Relaxed structures from a DFT study of interstitial O near the interface of Al2O3 on Ga-terminated GaAs(001)

They can include metastable forms and reference structures, such as a clean host or a free molecule. Learned potentials proposed many of the starting structures, and made any amorphous part.

A periodic cell (Al56As48Ga56H2O96, charge -1, net moment 1 μB), relaxed in r2SCAN:
258
Lattice="11.3358 0 0 0 11.3358 0 -0.0466 0.1965 31.2178" pbc="T T T"
O 1.801 4.144 0.204
Ga 8.678 8.72 0.17
Ga 2.574 8.81 0.225
Ga 8.168 2.737 0.275
Ga 0.089 11.197 0.324
Ga 5.745 5.445 0.356
Ga 5.259 0.476 0.506
Ga 2.884 2.965 1.001
As 9.815 4.29 1.388
As 1.263 7.112 1.372
As 7.047 7.255 1.424
As 4.095 10.05 1.716
As 1.341 1.34 1.833
As 9.938 9.974 1.805
As 6.971 1.448 1.892
As 4.34 4.487 2.069
Ga 8.402 5.73 2.891
Ga 11.203 2.892 2.978
Ga 5.664 8.608 2.978
Ga 8.48 11.34 3.206
Ga 2.793 0.075 3.271
Ga 2.481 6.008 3.298
Ga 0.185 8.302 3.29
Ga 5.697 2.964 3.364
O 1.354 7.145 4.423
As 9.702 7.123 4.437
As 9.82 1.553 4.524
As 1.333 4.163 4.457
As 4.326 7.205 4.459
As 6.993 9.973 4.543
As 4.23 1.492 4.638
As 7.159 4.398 4.586
As 1.315 10.079 4.588
Ga 0.154 5.952 5.655
Ga 2.593 8.384 5.759
Ga 5.662 5.792 5.93
Ga 8.395 8.532 5.939
Ga 11.254 0.156 5.959
Ga 2.745 2.879 5.984
Ga 8.523 2.979 6.034
Ga 5.596 11.365 6.037
As 4.194 4.365 7.325
As 9.982 4.431 7.311
As 4.112 9.904 7.31
As 9.855 9.989 7.323
As 1.342 1.492 7.433
As 7.046 1.516 7.361
As 7.021 7.161 7.429
As 1.346 7.152 7.452
Ga 8.46 0.078 8.758
Ga 5.601 2.931 8.765
Ga 11.237 2.955 8.779
Ga 8.487 5.7 8.764
Ga 2.801 5.753 8.804
Ga 5.571 8.618 8.778
Ga 11.268 8.609 8.811
Ga 2.801 11.362 8.773
As 4.196 1.488 10.177
As 9.861 1.482 10.207
As 1.369 4.326 10.174
As 7.026 4.329 10.211
As 4.19 7.192 10.229
As 9.835 7.175 10.197
As 1.365 10.004 10.25
As 7.042 10.013 10.172
Ga 5.641 0.085 11.588
Ga 2.756 2.899 11.569
Ga 8.404 2.856 11.623
Ga 5.622 5.783 11.619
Ga 11.304 5.77 11.555
Ga 8.428 8.6 11.611
Ga 11.287 0.1 11.655
Ga 2.773 8.581 11.691
As 4.152 4.337 12.95
As 9.896 4.31 12.921
As 4.261 10.033 13.046
As 1.38 1.532 13.061
As 6.994 1.452 13.106
As 1.328 7.122 13.068
As 6.987 7.25 13.055
As 9.874 9.974 13.052
Ga 8.492 5.757 14.241
Ga 2.889 0.161 14.435
Ga 5.49 2.942 14.399
Ga 11.275 2.984 14.437
Ga 2.78 5.69 14.444
Ga 11.305 8.589 14.499
Ga 8.432 11.31 14.497
Ga 5.547 8.605 14.599
As 6.993 4.439 15.573
As 9.871 1.489 15.8
As 9.833 7.042 15.825
As 1.583 9.97 15.778
As 4.005 7.177 15.897
As 4.119 1.648 15.991
As 1.356 4.312 15.959
As 7.086 9.952 16.093
Ga 8.223 2.893 16.883
Ga 0.225 0.194 16.97
Ga 5.624 5.808 17.044
Ga 5.812 0.398 17.221
Ga 0.162 5.979 17.317
Ga 8.208 8.018 17.343
Ga 2.379 2.724 17.602
Ga 2.653 8.574 17.667
O 6.991 1.784 17.884
O 0.908 7.678 17.902
H 5.037 4.742 18.045
O 6.669 7.149 17.953
O 1.286 1.241 18.191
O 8.704 3.702 18.449
O 11.164 10.409 18.424
O 4.317 8.399 18.64
O 4.785 11.232 18.689
Al 11.11 8.703 18.807
O 11.254 5.09 18.924
O 9.433 8.004 18.861
O 2.822 3.891 19.002
O 2.315 9.985 19.219
Al 7.543 2.439 19.495
Al 5.82 7.624 19.535
Al 1.118 11.295 19.553
Al 10.029 3.881 19.671
Al 4.016 9.755 19.782
Al 5.209 0.792 20.105
O 6.391 3.784 20.081
Al 4.386 4.054 20.077
Al 1.385 4.756 20.12
O 4.922 6.065 20.217
O 6.92 0.761 20.313
O 9.133 2.313 20.305
O 0.34 3.172 20.345
O 1.886 6.604 20.28
O 7.343 6.916 20.402
O 6.078 9.312 20.428
Al 8.883 7.692 20.578
O -0.011 8.604 20.586
O 4.353 2.236 20.688
Al 7.236 5.204 20.805
O 10.899 11.288 20.766
O 9.049 4.919 20.854
O 1.859 0.889 21.001
Al 3.469 6.7 21.041
O 8.741 9.372 21.109
O 3.836 8.451 21.158
Al 7.334 10.505 21.196
O 4.282 11.02 21.183
Al 9.741 1.133 21.349
O 3.088 4.662 21.275
Al 0.579 7.079 21.408
Al 10.41 9.808 21.585
Al 0.903 2.215 21.666
O 0.316 5.295 21.651
Al 3.39 1.191 21.824
O 9.894 7.14 22.043
O 8.568 0.25 22.219
Al 5.019 9.284 22.244
Al 9.996 5.264 22.388
O 6.764 5.214 22.522
O 10.773 1.848 22.616
O 2.171 2.747 22.815
O 6.47 10.336 22.833
O 3.546 6.56 22.914
Al 2.983 4.493 23.035
O 1.054 7.686 23.018
O 6.038 7.879 23.026
O 6.675 2.117 23.255
O 9.028 3.855 23.303
Al 5.393 6.191 23.323
O 10.759 9.698 23.315
O 3.991 0.856 23.459
Al 7.236 3.801 23.506
O 4.634 4.377 23.618
O 3.725 9.41 23.603
Al 7.659 0.352 23.749
Al 10.648 7.623 23.825
Al 2.647 7.923 23.804
Al 9.845 2.458 23.998
O 10.636 5.828 24.02
Al 7.138 8.865 24.082
O 1.494 0.693 24.275
Al 5.34 1.624 24.276
Al 0.382 10.673 24.47
Al 3.082 10.9 24.463
Al 1.544 2.58 24.612
O 2.025 4.451 24.557
O 8.251 10.193 24.553
O 8.773 7.812 24.669
O 8.764 1.395 24.83
O 11.161 3.086 24.954
O 1.762 9.691 25.018
O 5.305 6.293 25.074
O 6.423 0.498 25.2
O 6.829 4.223 25.151
Al 5.022 4.458 25.41
Al 10.869 4.805 25.393
O 4.69 2.65 25.522
O 2.321 7.186 25.478
Al 9.479 9.39 25.502
O 11.016 8.178 25.564
O 6.113 8.967 25.617
O 10.606 10.785 25.817
O 3.986 11.404 25.938
Al 2.239 5.463 26.034
Al 1.327 8.467 26.241
O 9.387 5.131 26.317
Al 5.86 7.342 26.336
Al 7.798 1.146 26.415
O 2.031 2.311 26.369
Al 5.652 10.535 26.382
Al 8.959 7.101 26.492
Al 3.708 1.738 26.611
O 3.758 4.86 26.626
Al 7.606 4.572 26.723
O 0.616 5.23 26.732
O 7.34 6.51 26.813
O 7.911 2.778 27.026
O 8.861 8.912 27.084
Al 10.543 11.101 27.548
O 4.625 7.244 27.577
O 6.704 11.486 27.599
O 9.089 0.704 27.786
Al 0.86 2.31 27.769
O 6.028 4.532 27.768
O 2.087 9.02 27.758
O 4.818 9.851 27.845
O 0.705 0.564 28.012
O 10.662 3.162 27.978
O 9.946 6.922 27.976
Al 10.379 5.174 28.086
O 4.343 1.674 28.23
Al 4.474 5.548 28.244
Al 9.003 2.644 28.418
Al 3.746 8.535 28.386
O 11.004 9.698 28.483
O 8.586 4.517 28.71
Al 9.642 8.555 28.758
Al 4.788 11.302 28.805
Al 1.413 10.355 28.922
O 2.92 5.49 28.98
O 1.868 2.866 29.101
Al 7.678 11.456 29.223
Al 6.904 4.828 29.287
O 2.998 11.311 29.311
Al 3.127 1.741 29.556
O 0.054 5.323 29.572
O 5.59 5.95 29.743
O 8.424 9.852 29.696
Al 1.695 4.615 29.753
O 8.271 1.847 29.867
O 3.564 8.53 30.066
O 5.997 11.449 30.084
H 10.738 0.888 30.388
O 9.758 7.728 30.442
O 1.16 10.115 30.689
O 6.899 4.204 30.921
O 3.959 2.002 31.061
Ga 10.836 6.273 31.118

A periodic cell (Al56As48Ga56H2O96, charge -1, net moment 1 μB), relaxed in r2SCAN:
258
Lattice="11.3358 0 0 0 11.3358 0 -0.0466 0.1965 31.2178" pbc="T T T"
O 1.783 4.12 0.207
Ga 8.662 8.706 0.169
Ga 2.587 8.812 0.208
Ga 8.169 2.742 0.276
Ga 0.108 11.193 0.332
Ga 5.743 5.451 0.351
Ga 5.259 0.471 0.507
Ga 2.876 2.953 1.007
As 1.273 7.107 1.321
As 9.814 4.293 1.393
As 7.028 7.257 1.436
As 4.092 10.047 1.716
As 9.934 9.97 1.804
As 1.342 1.327 1.854
As 6.977 1.442 1.889
As 4.337 4.486 2.064
Ga 8.392 5.73 2.893
Ga 11.2 2.887 2.984
Ga 5.631 8.595 3
Ga 8.475 11.335 3.228
Ga 2.784 0.047 3.289
Ga 2.466 5.978 3.275
Ga 0.168 8.275 3.268
Ga 5.695 2.96 3.367
O 1.237 7.043 4.291
As 9.827 1.545 4.534
As 1.34 4.129 4.474
As 9.66 7.127 4.457
As 4.26 7.219 4.492
As 6.979 9.966 4.55
As 4.225 1.484 4.636
As 7.151 4.4 4.592
As 1.338 10.016 4.612
Ga 0.172 5.968 5.602
Ga 11.268 0.128 5.948
Ga 5.637 5.795 5.923
Ga 2.767 8.554 5.942
Ga 5.63 0.068 6.022
Ga 2.749 2.859 5.997
Ga 8.537 2.993 6.037
Ga 8.373 8.537 5.956
As 4.191 4.358 7.33
As 9.997 4.449 7.31
As 9.853 9.985 7.325
As 1.332 1.481 7.437
As 7.063 1.534 7.372
As 7.007 7.148 7.434
As 1.373 7.173 7.405
As 4.189 9.986 7.395
Ga 2.778 0.056 8.814
Ga 8.47 0.081 8.759
Ga 5.604 2.938 8.768
Ga 11.234 2.958 8.775
Ga 8.488 5.695 8.763
Ga 2.79 5.761 8.785
Ga 5.598 8.595 8.818
Ga 11.279 8.596 8.788
As 4.203 1.501 10.194
As 9.863 1.485 10.211
As 1.371 4.331 10.168
As 7.028 4.331 10.218
As 4.18 7.184 10.235
As 9.841 7.177 10.19
As 7.055 10.019 10.184
As 1.358 9.993 10.254
Ga 11.304 5.77 11.549
Ga 5.645 0.086 11.595
Ga 2.756 2.913 11.572
Ga 8.406 2.857 11.626
Ga 5.622 5.784 11.62
Ga 8.442 8.601 11.612
Ga 11.288 0.101 11.656
Ga 2.772 8.58 11.695
As 9.898 4.312 12.921
As 4.154 4.343 12.956
As 4.262 10.034 13.048
As 1.383 1.535 13.058
As 6.996 1.454 13.111
As 1.326 7.12 13.069
As 6.992 7.253 13.052
As 9.878 9.976 13.058
Ga 8.493 5.758 14.239
Ga 2.89 0.164 14.433
Ga 5.491 2.944 14.4
Ga 11.276 2.984 14.435
Ga 2.779 5.692 14.446
Ga 11.307 8.59 14.501
Ga 8.434 11.311 14.499
Ga 5.55 8.605 14.597
As 6.995 4.441 15.572
As 9.873 1.49 15.8
As 9.833 7.043 15.824
As 1.586 9.972 15.777
As 4.006 7.179 15.897
As 4.12 1.649 15.992
As 1.356 4.312 15.958
As 7.087 9.953 16.094
Ga 8.223 2.893 16.882
Ga 0.225 0.194 16.969
Ga 5.625 5.808 17.043
Ga 5.811 0.398 17.219
Ga 0.161 5.979 17.315
Ga 8.208 8.019 17.342
Ga 2.379 2.724 17.6
Ga 2.654 8.573 17.663
O 6.99 1.784 17.883
O 0.909 7.678 17.901
H 5.038 4.742 18.045
O 6.669 7.149 17.953
O 1.286 1.241 18.19
O 8.703 3.702 18.448
O 11.164 10.41 18.423
O 4.317 8.399 18.639
O 4.784 11.231 18.688
Al 11.111 8.703 18.805
O 11.253 5.091 18.923
O 9.434 8.004 18.86
O 2.821 3.89 19.001
O 2.313 9.985 19.218
Al 7.543 2.439 19.493
Al 5.82 7.625 19.534
Al 1.117 11.295 19.551
Al 10.028 3.881 19.669
Al 4.013 9.755 19.78
Al 5.208 0.791 20.103
O 6.39 3.784 20.08
Al 4.386 4.053 20.073
Al 1.384 4.756 20.117
O 4.923 6.065 20.216
O 6.92 0.76 20.312
O 9.132 2.313 20.305
O 0.339 3.172 20.344
O 1.885 6.604 20.278
O 7.343 6.917 20.401
O 6.078 9.311 20.429
Al 8.884 7.692 20.576
O -0.011 8.604 20.584
O 4.352 2.236 20.686
Al 7.235 5.205 20.803
O 10.898 11.288 20.765
O 9.048 4.919 20.853
O 1.858 0.888 21
Al 3.469 6.7 21.038
O 8.741 9.372 21.108
O 3.833 8.451 21.158
Al 7.334 10.505 21.195
O 4.282 11.019 21.182
Al 9.74 1.133 21.348
O 3.088 4.662 21.272
Al 0.58 7.079 21.406
O 0.316 5.296 21.65
Al 10.41 9.807 21.583
Al 0.902 2.215 21.664
Al 3.39 1.191 21.821
O 9.893 7.14 22.042
O 8.567 0.25 22.218
Al 5.018 9.285 22.241
Al 9.996 5.265 22.386
O 6.763 5.214 22.521
O 10.772 1.848 22.615
O 2.17 2.747 22.812
O 6.47 10.336 22.833
O 3.545 6.559 22.912
Al 2.983 4.492 23.032
O 1.054 7.687 23.016
O 6.036 7.879 23.024
O 6.675 2.118 23.254
O 9.027 3.856 23.302
Al 5.392 6.191 23.32
O 10.757 9.697 23.315
O 3.989 0.857 23.457
Al 7.236 3.801 23.505
O 4.633 4.377 23.617
O 3.724 9.411 23.602
Al 7.658 0.353 23.748
Al 10.648 7.625 23.822
Al 2.647 7.923 23.8
Al 9.844 2.458 23.996
O 10.636 5.829 24.018
Al 7.136 8.867 24.079
O 1.492 0.693 24.272
Al 5.338 1.626 24.274
Al 0.38 10.674 24.469
Al 3.08 10.901 24.46
Al 1.544 2.579 24.609
O 2.024 4.45 24.554
O 8.249 10.194 24.553
O 8.772 7.813 24.668
O 8.763 1.395 24.83
O 11.161 3.086 24.951
O 1.76 9.693 25.018
O 6.827 4.222 25.15
O 5.303 6.292 25.072
O 6.422 0.499 25.199
Al 5.019 4.458 25.409
Al 10.869 4.805 25.389
O 4.689 2.651 25.521
O 2.32 7.187 25.474
Al 9.477 9.39 25.5
O 11.015 8.178 25.563
O 6.113 8.966 25.613
O 10.604 10.785 25.817
O 3.985 11.405 25.935
Al 2.239 5.463 26.027
Al 1.326 8.467 26.238
O 9.387 5.129 26.314
Al 5.86 7.342 26.333
Al 7.796 1.147 26.414
O 2.03 2.31 26.367
Al 5.652 10.536 26.376
Al 8.959 7.1 26.489
Al 3.707 1.738 26.61
O 3.755 4.861 26.627
Al 7.605 4.571 26.722
O 0.616 5.23 26.728
O 7.34 6.51 26.81
O 7.91 2.779 27.026
O 8.859 8.912 27.084
Al 10.539 11.099 27.548
O 4.623 7.242 27.573
O 6.7 11.488 27.598
O 9.085 0.702 27.789
Al 0.859 2.308 27.766
O 6.028 4.532 27.769
O 2.087 9.019 27.756
O 4.819 9.853 27.836
O 0.7 0.563 28.013
O 10.661 3.159 27.973
O 9.949 6.921 27.972
Al 10.381 5.172 28.079
O 4.347 1.678 28.227
Al 4.476 5.548 28.245
Al 9.002 2.645 28.418
Al 3.749 8.539 28.377
O 11.002 9.697 28.484
O 8.587 4.517 28.709
Al 9.64 8.553 28.756
Al 4.792 11.304 28.798
Al 1.414 10.358 28.914
O 2.932 5.478 29
O 1.867 2.862 29.098
Al 7.677 11.459 29.224
Al 6.906 4.83 29.286
O 3 11.313 29.301
Al 3.131 1.741 29.553
O 0.054 5.315 29.564
O 5.597 5.958 29.74
O 8.421 9.854 29.703
Al 1.694 4.606 29.756
O 8.272 1.85 29.869
O 3.589 8.541 30.058
O 5.995 11.45 30.083
H 10.721 0.881 30.413
O 9.74 7.719 30.436
O 1.167 10.12 30.682
O 6.896 4.206 30.922
O 3.955 1.999 31.064
Ga 10.831 6.269 31.104

A periodic cell (Al56As48Ga56H2O96), relaxed in r2SCAN:
258
Lattice="11.3358 0 0 0 11.3358 0 -0.0466 0.1965 31.2178" pbc="T T T"
O 1.774 4.136 0.223
Ga 8.679 8.722 0.16
Ga 2.576 8.81 0.215
Ga 8.167 2.738 0.264
Ga 5.744 5.449 0.343
Ga 0.091 11.192 0.316
Ga 5.262 0.476 0.496
Ga 2.885 2.964 0.994
As 9.815 4.29 1.381
As 1.261 7.114 1.37
As 7.049 7.257 1.417
As 4.094 10.052 1.711
As 1.343 1.337 1.827
As 9.941 9.97 1.803
As 6.972 1.451 1.889
As 4.34 4.49 2.061
Ga 8.401 5.731 2.876
Ga 11.203 2.892 2.962
Ga 5.671 8.611 2.963
Ga 8.483 11.341 3.198
Ga 2.798 0.078 3.264
Ga 2.48 6.015 3.289
Ga 0.181 8.308 3.281
Ga 5.696 2.966 3.354
As 1.333 4.166 4.441
As 9.702 7.125 4.425
O 1.359 7.153 4.442
As 4.333 7.202 4.44
As 9.821 1.556 4.514
As 6.994 9.977 4.534
As 4.231 1.496 4.63
As 7.16 4.399 4.576
As 1.313 10.086 4.574
Ga 0.157 5.958 5.658
Ga 2.566 8.355 5.733
Ga 5.663 5.797 5.927
Ga 8.399 8.533 5.936
Ga 11.254 0.159 5.957
Ga 2.742 2.886 5.98
Ga 8.521 2.979 6.032
Ga 5.593 11.361 6.038
As 4.195 4.368 7.316
As 9.983 4.433 7.3
As 4.101 9.895 7.289
As 9.857 9.99 7.316
As 1.343 1.495 7.425
As 7.046 1.516 7.352
As 7.023 7.164 7.421
As 1.343 7.151 7.456
Ga 8.46 0.08 8.762
Ga 5.603 2.934 8.766
Ga 11.236 2.957 8.783
Ga 8.488 5.703 8.769
Ga 2.806 5.752 8.814
Ga 5.567 8.624 8.778
Ga 11.266 8.614 8.821
Ga 2.804 11.36 8.773
As 4.199 1.489 10.169
As 9.862 1.483 10.203
As 1.37 4.326 10.171
As 7.028 4.33 10.206
As 4.193 7.195 10.226
As 9.836 7.177 10.196
As 1.367 10.007 10.246
As 7.042 10.013 10.166
Ga 5.642 0.088 11.594
Ga 2.759 2.898 11.576
Ga 8.406 2.858 11.633
Ga 5.625 5.784 11.628
Ga 11.307 5.771 11.563
Ga 8.427 8.604 11.62
Ga 11.288 0.103 11.665
Ga 2.775 8.583 11.7
As 4.154 4.339 12.947
As 9.899 4.311 12.92
As 4.263 10.035 13.044
As 1.382 1.533 13.06
As 6.996 1.454 13.104
As 1.33 7.123 13.066
As 6.988 7.252 13.054
As 9.875 9.976 13.052
Ga 8.496 5.758 14.249
Ga 2.892 0.161 14.446
Ga 5.49 2.944 14.408
Ga 11.279 2.987 14.447
Ga 2.785 5.693 14.455
Ga 11.305 8.59 14.508
Ga 8.433 11.31 14.508
Ga 5.547 8.608 14.609
As 6.992 4.443 15.57
As 9.874 1.491 15.799
As 9.835 7.044 15.826
As 1.585 9.967 15.778
As 4.004 7.187 15.898
As 4.12 1.649 15.992
As 1.361 4.314 15.96
As 7.086 9.953 16.096
Ga 8.225 2.899 16.887
Ga 0.227 0.194 16.976
Ga 5.622 5.812 17.048
Ga 5.816 0.403 17.23
Ga 0.166 5.982 17.326
Ga 8.207 8.014 17.352
Ga 2.379 2.723 17.614
Ga 2.642 8.592 17.701
O 6.997 1.786 17.878
O 0.902 7.685 17.903
H 5.03 4.741 18.032
O 6.665 7.15 17.952
O 1.29 1.238 18.19
O 8.707 3.709 18.446
O 11.168 10.408 18.423
O 4.316 8.403 18.635
O 4.783 11.245 18.69
Al 11.101 8.704 18.814
O 11.255 5.091 18.924
O 9.427 8.002 18.863
O 2.827 3.892 19.001
O 2.322 9.984 19.217
Al 7.541 2.437 19.498
Al 5.815 7.623 19.541
Al 1.117 11.292 19.561
Al 10.029 3.88 19.673
Al 4.031 9.758 19.788
Al 5.204 0.8 20.114
O 6.388 3.784 20.075
Al 4.384 4.056 20.086
Al 1.384 4.76 20.129
O 4.912 6.06 20.211
O 6.917 0.766 20.31
O 9.134 2.312 20.299
O 0.342 3.173 20.342
O 1.881 6.61 20.28
O 7.337 6.914 20.401
O 6.075 9.317 20.415
Al 8.877 7.689 20.585
O -0.016 8.607 20.588
O 4.349 2.242 20.697
Al 7.236 5.201 20.806
O 10.896 11.286 20.764
O 9.048 4.919 20.853
O 1.857 0.887 21
Al 3.464 6.701 21.043
O 8.736 9.37 21.108
O 3.844 8.45 21.156
Al 7.33 10.506 21.194
O 4.279 11.023 21.185
Al 9.739 1.133 21.348
O 3.077 4.663 21.274
Al 0.574 7.081 21.412
Al 10.402 9.809 21.59
Al 0.9 2.215 21.666
O 0.313 5.295 21.651
Al 3.384 1.196 21.832
O 9.891 7.138 22.044
O 8.566 0.248 22.216
Al 5.015 9.283 22.255
Al 9.994 5.263 22.392
O 6.761 5.21 22.52
O 10.771 1.849 22.614
O 2.173 2.741 22.813
O 6.467 10.335 22.83
O 3.543 6.56 22.913
Al 2.979 4.49 23.035
O 1.051 7.686 23.021
O 6.037 7.877 23.024
O 6.673 2.113 23.253
O 9.025 3.853 23.302
Al 5.391 6.189 23.323
O 10.755 9.697 23.319
O 3.989 0.851 23.463
Al 7.234 3.797 23.504
O 4.631 4.377 23.614
O 3.721 9.407 23.606
Al 7.658 0.35 23.748
Al 10.647 7.622 23.829
Al 2.643 7.921 23.807
Al 9.843 2.456 23.999
O 10.635 5.826 24.022
Al 7.14 8.859 24.083
O 1.492 0.691 24.276
Al 5.339 1.621 24.276
Al 0.38 10.672 24.474
Al 3.078 10.897 24.467
Al 1.542 2.575 24.614
O 2.022 4.446 24.556
O 8.249 10.19 24.551
O 8.772 7.81 24.67
O 8.761 1.394 24.831
O 11.16 3.083 24.954
O 1.759 9.69 25.023
O 6.823 4.218 25.149
O 5.301 6.29 25.074
O 6.422 0.495 25.202
Al 5.015 4.456 25.407
Al 10.869 4.802 25.394
O 4.686 2.649 25.519
O 2.318 7.183 25.479
Al 9.476 9.39 25.503
O 11.014 8.177 25.569
O 6.112 8.962 25.614
O 10.602 10.786 25.82
O 3.985 11.401 25.942
Al 2.239 5.46 26.029
Al 1.326 8.464 26.244
O 9.387 5.127 26.319
Al 5.858 7.339 26.336
Al 7.793 1.149 26.415
O 2.03 2.31 26.373
Al 5.649 10.529 26.377
Al 8.959 7.098 26.492
Al 3.707 1.737 26.611
O 3.755 4.859 26.63
Al 7.603 4.57 26.716
O 0.617 5.228 26.734
O 7.339 6.506 26.811
O 7.914 2.78 27.029
O 8.859 8.91 27.086
O 4.621 7.238 27.578
Al 10.541 11.1 27.55
O 6.69 11.491 27.604
O 9.08 0.697 27.794
Al 0.862 2.307 27.773
O 6.034 4.529 27.774
O 2.09 9.016 27.761
O 4.824 9.845 27.845
O 0.704 0.562 28.017
O 10.665 3.16 27.98
O 9.947 6.919 27.978
Al 10.385 5.172 28.083
O 4.346 1.68 28.228
Al 4.482 5.542 28.247
Al 9.006 2.649 28.42
Al 3.751 8.534 28.388
O 11.006 9.697 28.485
O 8.599 4.515 28.723
Al 9.647 8.552 28.752
Al 4.808 11.309 28.789
Al 1.419 10.356 28.914
O 2.952 5.457 29.023
O 1.864 2.855 29.113
Al 7.685 11.458 29.217
Al 6.917 4.836 29.285
O 3.01 11.304 29.307
Al 3.132 1.733 29.552
O 0.064 5.324 29.57
O 5.613 5.969 29.739
O 8.426 9.852 29.698
Al 1.698 4.601 29.765
O 8.278 1.849 29.872
O 3.569 8.514 30.071
O 6.003 11.451 30.085
H 10.728 0.891 30.396
O 9.763 7.728 30.443
O 1.164 10.116 30.686
O 6.898 4.207 30.923
O 3.958 2 31.063
Ga 10.838 6.272 31.106
